- Pd3Se4 [Fd-3m], (111) surface, slab: large: r²SCAN E_ads of OOH (r2SCAN) 3.81 eV